formula  space group  theory  lowest zone-center optical phonon frequency (negative if imaginary) [cm-1]
cubic zinc metasilicate  Pm-3m  PBEsol  -243.1